First-principles data

At the r2SCAN+U level, trigonal F9Fe2Sc (space group P-3m1, No. 164) shows a hole effective mass in the ab plane of 2.9 m0 and a m_h* along c of 3.0 m0.
At the r2SCAN level, monoclinic CaIn2O8Si2 (space group P21/c, No. 14) shows a m* of holes at 5° from the normal to (100) of 3.7 m0, a m_h at 5° to [001] of 6.4 m0 and a hole effective mass along the b axis of 46 m0.
At the r2SCAN+rVV10 level, rhombohedral Cl6K2SnSr (space group R3, No. 146) shows a hole effective mass in the ab plane of 3.0 m0 and a m_h* along c of 2.9 m0.
According to r2SCAN, rhombohedral NaO6Ra3Ru (space group R-3c, No. 167) has a hole effective mass in the ab plane of 12 m0 and a m_h* along c of 17 m0.
According to r2SCAN+rVV10, monoclinic I6Pb5S2 (space group C2/m, No. 12) has a hole effective mass along the b axis of 0.57 m0, a [101] hole mass of 1.8 m0 and a hole effective mass m_h* at 2° to the [10−1] axis of 3.1 m0.
According to r2SCAN, La4Cu6MgS10 (space group P-1) has a hole effective mass m_h* at 7° to the [111] axis of 0.98 m0, a hole effective mass m_h* at 17° to the [1−10] axis of 1.9 m0 and a hole effective mass m_h* at 25° to the [10−1] axis of 2.0 m0.
At the r2SCAN+rVV10 level, C5H3Ag2N3O5 (space group P21/c) shows a hole effective mass perpendicular to the ab plane of 6.9 m0, a hole effective mass along the b axis of 7.5 m0 and a hole effective mass along a of 12 m0.
According to r2SCAN+rVV10, tetragonal Cl7K2Mg2Rb (space group I4/mmm, No. 139) has a hole effective mass in the ab plane of 3.9 m0 and a m_h* along c of 3.5 m0.
According to r2SCAN+rVV10, tetragonal GaInMgTe4 (space group I-4, No. 82) has a hole effective mass in the ab plane of 0.68 m0 and a m_h* along c of 0.73 m0.
At the r2SCAN+U level, rhombohedral HfMn2O6Ti (space group R3, No. 146) shows a hole effective mass in the ab plane of 8.5 m0 and a m_h* along c of 3.6 m0.
At the r2SCAN level, monoclinic KO4Rb2Ru (space group C2, No. 5) shows a hole effective mass along the b axis of 10 m0, a hole effective mass at 6° from the a axis of 15 m0 and an effective mass of holes at 6° to the ab-plane normal of 21 m0.
According to r2SCAN, monoclinic HfNa2Se3 (space group C2/m, No. 12) has a hole effective mass along a of 0.43 m0, a hole effective mass along the b axis of 0.66 m0 and a hole effective mass perpendicular to the ab plane of 4.4 m0.